{"formula": "an N dangling bond (backed by two Si and one Ga) near the interface of Si3N4 on the polar faces of GaN", "case": "1.5 Å into the amorphous Si3N4 from interface 1, the Ga face, (0001), of GaN against Si3N4, total charge 0, reaction: N-H + H′2 → N-H′ + HH′", "xc": "HSE06 + transition-state theory with a kT/h prefactor", "remark": "one path at one site in one model; not checked against measurements", "log10 of the zero-point-corrected forward rate per second (at 125 °C)": -4.3, "log10 of the zero-point-corrected forward rate per second (at 400 °C)": 2.9, "log10 of the zero-point-corrected reverse rate per second (at 125 °C)": -4.3, "log10 of the zero-point-corrected reverse rate per second (at 400 °C)": 2.9}
{"formula": "pristine p(2×2)-reconstructed Si(100) with buckled dimers", "case": "C atom (bonded to 3 H and C) of intact adsorbed EtSH, coverage = 0.85/nm2", "xc": "r2SCAN on r2SCAN+rVV10 geometries", "remark": "at best metastable, as a reacted form is lower", "Bader charge of C (ground state) [e]": 0.08, "Bader charge of C (with the core hole, counting its charge) [e]": -1.12, "adsorbate's gain of Bader electrons with the core hole (which overstates the charge transfer)": 0.21}
{"formula": "OH-terminated α-cristobalite SiO2(101) bearing 4.9 single Si–OH groups per square nanometer", "case": "Hf atom (in Cl3Hf; bonded to 3 Cl, and to 2 O of the surface) of the adsorbed product of the step O-H* + HfCl4 → O-HfCl3* + HCl, coverage = 0.61/nm2", "xc": "r2SCAN ΔSCF on r2SCAN+rVV10 geometries", "remark": "not checked against measurements; the product may have lower forms; less sure for a transition metal in a compound", "core-level Hf 4f7/2 binding-energy shift (relative to Hf bonded to 4 Cl in gaseous HfCl4) [eV]": -1.01, "initial-state part of the Hf 4f7/2 shift (relative to Hf bonded to 4 Cl in gaseous HfCl4) [eV]": -0.42, "final-state (screening) part of the Hf 4f7/2 shift (relative to Hf bonded to 4 Cl in gaseous HfCl4) [eV]": -0.59}
{"formula": "YAl3N4", "sg": "Cm", "case": "Mo substituting for Al (Mo_Al), ordered compound, not a random alloy, Wyckoff site 2a, 4 × N at d_avg = 1.95 Å", "xc": "HSE06", "distance from the Mo atom to its nearest neighbour, N (charge +3) [Å]": 1.83, "displacement of the Mo atom from the lattice site (charge +3) [Å]": 0.03, "distance from the Mo atom to its nearest neighbour, N (charge +2) [Å]": 1.85, "displacement of the Mo atom from the lattice site (charge +2) [Å]": 0.10, "distance from the Mo atom to its nearest neighbour, N (charge +1) [Å]": 1.96, "displacement of the Mo atom from the lattice site (charge +1) [Å]": 0.20}
{"formula": "gas-phase dissociative ionization e⁻ + AlMe2Br → AlMeBr + CH3⁺ + 2 e⁻", "xc": "ωB97M-V//ωB97X-D3(BJ)", "remark": "not checked against measurements", "thermochemical threshold energy at 0 K [eV]": 13.34}
{"formula": "amorphous phase of In-Ga-Zn-O with 1:1:2 cation stoichiometry", "case": "metal with a share of the trapped electrons at interstitial H (charge -1; with two electrons trapped on metals)", "xc": "r2SCAN ΔSCF", "remark": "not checked against measurements; a learned potential made the glass; some sites may ionize in a larger cell; some sites aren't minima in HSE06; most sites include a lasting rearrangement of the glass; most sites are probably less stable than at charge +1", "scatter (1σ) of the core-level In 3d binding-energy shift (over 20 sites where that is In) [eV]": 0.28}
{"formula": "InGaZnO4 quenched into the amorphous state at 3 K ps⁻¹", "case": "In atom (neighbours O at 2.00, 2.06 and 2.23 Å; H at 1.83 Å; nearest metal Zn at 3.24 Å; 1.83 Å from the defect) at an O vacancy holding one H (charge +1; as H on metal; the missing O was bonded to 2 In and 1 Zn; nearest metals Zn at 2.1 Å, In at 2.1 Å, In at 2.1 Å, Ga at 3.0 Å and Zn at 3.5 Å)", "xc": "HSE06 on r2SCAN geometries", "remark": "such values missed their lab check, which had only other elements; a learned potential made the glass", "quadrupole coupling C_Q of ¹¹⁵In [MHz]": -364, "field-gradient asymmetry η": 0.74}
{"formula": "Ti–O bond cleavage in the titanium silicate cluster model Ti(OH)3–OSi(OH)3 by aqueous H2O2 with the reagent's O–O bond left intact", "case": "3 additional explicit water molecules, 1 M etchant, pathway in which the metal first binds the incoming group", "xc": "ωB97M-V/C-PCM//B3LYP-D4", "remark": "this method missed its lab check; the change with temperature is unreliable; a lower path may exist; the metal has fewer neighbors than in many solids, so may react far more easily than its film; the metal may hold too few waters; ωB97M-V's barriers on metals are below measured ones; forms with a further bridge, which can be much lower, were left out", "log10 of the Eyring rate per bond in s⁻¹ (80 °C, 1 mol/L of etchant)": 4.9}
{"formula": "Si0.5Ge0.5(100), with OH on each dimer's Si and H on its Ge, on alternate sides of the row", "case": "etch step (*Ge)(*GeH)(*Si)Si(OH) + HF(g) → (*GeH)(*Si)SiF(OH) + *GeH (HF breaking the Si-Ge back bond), at the Si that starts bonded to O at 1.66, Si at 2.36, Ge at 2.39 and Ge at 2.47 Å, whose 2.39 Å bond breaks, 1.22 nm² cell", "xc": "transition-state theory on rev-vdW-DF2//r2SCAN+rVV10", "remark": "r2SCAN+rVV10 missed its lab check on barriers; one random arrangement of the alloy", "log10 of the rate of crossing the barrier in s⁻¹ (from the gas at 1 Torr, per free site, 250 °C)": -5.7, "log10 of the rate of crossing the barrier in s⁻¹ (from the gas at 1 Torr, per free site, 600 °C)": -2.3, "log10 of the rate constant of crossing the barrier in s⁻¹ (from the adsorbed state, 25 °C)": -12.4, "log10 of the rate constant of crossing the barrier in s⁻¹ (from the adsorbed state, 250 °C)": -1.7, "log10 of the rate constant of crossing the barrier in s⁻¹ (from the adsorbed state, 600 °C)": 4.0}
{"formula": "a-Si3N4 surface bearing 4.3 NH2 groups and 4.3 NH groups per nm²", "case": "reaction N-H* + RuCp2 → N-Ru(C5H5)* + CpH (RuCp2 = bis(cyclopentadienyl)ruthenium) at a full inhibitor layer of acetic acid (bound by AcOH + NH2* → C2H3O2* + NH3; 4.3 per nm²), slab cell with a surface area of 1.16 nm²", "xc": "r2SCAN+rVV10", "remark": "not checked against measurements; its edge-sharing tetrahedra may be unusually reactive; one patch of a glass that a learned potential made; the slab has a lower form", "transition-state energy (relative to the separated reactants) [eV]": 2.59, "activation barrier (from the adsorbed state) [eV]": 3.35, "shift of the transition-state energy by the inhibitor (inhibited less uninhibited surface, each at its best site) [eV]": 0.83, "reaction energy (from the separated reactants to the adsorbed products) [eV]": 1.53, "reaction energy (from the separated reactants to the separated products) [eV]": 2.89}
{"formula": "In vacancy decorated with 3 H atoms near the amorphous Al2O3/amorphous In3GaZn2O8 interface", "case": "within non-crystalline In3GaZn2O8, 2.3 Å from interface no. 1", "xc": "HSE06", "remark": "one site in one model", "net spin moment (charge state +3) [μB]": 1, "largest Hirshfeld spin of one atom, on O (charge state +3) [μB]": 0.50}
{"formula": "MoSi2", "sg": "I4/mmm", "case": "Cu dissolved, chemical potentials bounded by the elemental phases or spontaneous vacancy formation, competing compounds not considered", "xc": "PBEsol on r2SCAN geometries", "remark": "not checked against measurements; may not be converged with the cell's size; this route is in doubt", "equilibrium activation energy of diffusion as an interstitial, from its most stable site (Mo-rich) [eV]": 5.74, "equilibrium activation energy of diffusion as an interstitial, from its most stable site (Si-rich) [eV]": 4.96}
{"formula": "O at the (11-24)[1-100] symmetric tilt grain boundary in hcp Ru", "case": "interstitial, 3.1 solute atoms per nm²", "xc": "r2SCAN + Landauer transport", "remark": "this method missed its lab check on pure metals' clean boundaries; may not be converged", "specific resistance added to the clean boundary's [fΩ m²]": -0.141, "specific resistance [fΩ m²]": 0.602, "mean electron reflection probability [%]": 51.4, "Landauer conductance per area [×10¹⁵ S/m²]": 0.8551}
{"formula": "HCN adsorbed on the N-terminated (10-11) surface of ε-TaN", "xc": "detailed balance with unit sticking on r2SCAN+rVV10//rev-vdW-DF2", "remark": "the same calculation in rev-vdW-DF2 missed its lab check on binding energies", "log10 of the desorption rate constant in s⁻¹ (200 °C)": -21.1, "log10 of the desorption rate constant in s⁻¹ (300 °C)": -14.4, "log10 of the desorption rate constant in s⁻¹ (400 °C)": -9.7}
{"formula": "monoclinic Ga2O3", "case": "As substituting for O (As_O), oxygen site having 3 gallium neighbours, mean distance 1.91 Å, excess of spin-up over spin-down worth 1 μB at charge 0 and 0 μB at charge -1", "xc": "DD-r2SCAN", "remark": "one charge is never the lowest (negative U); such values missed their lab check", "relaxation energy (charge 0, from the geometry of charge -1) [eV]": 1.13, "Huang Rhys factor (charge 0, from the geometry of charge -1)": 39, "effective phonon energy (charge 0, along the 0/-1 configuration coordinate) [meV]": 24, "relaxation energy (charge -1, from the geometry of charge 0) [eV]": 1.17, "Huang Rhys factor (charge -1, from the geometry of charge 0)": 38, "effective phonon energy (charge -1, along the 0/-1 configuration coordinate) [meV]": 26}
{"formula": "single gas-phase pair of neutral C and Fe atoms", "case": "screened-to-unscreened ratio of the internuclear potential, for the lowest state found", "xc": "scalar-relativistic r2SCAN", "remark": "not checked against measurements", "screening function (1.4 Å apart)": -0.00234}